formula, symmetry, method, excess enthalpy over a mechanical mixture of P3m1 InGa5As6 and P3m1 InAl5As6 [meV atom⁻¹]
InAl3Ga2As6, P3m1, GFN1-xTB (tight binding), -42.17